Simulation summary

BaYAuTeSe2 [Cmcm] by r²SCAN+rVV10 -> formation energy relative to the convex hull 96 meV/atom, atomisation energy per atom 4.67 eV per atom, volumetric mass density 6.80 g/cm^3, formation enthalpy with spin-orbit coupling -1.621 eV per atom
Na2CeTiSe4 [P2/m] by r²SCAN -> formation energy relative to the convex hull 58 meV/atom, atomisation energy per atom 4.24 eV per atom, volumetric mass density 4.58 g/cm^3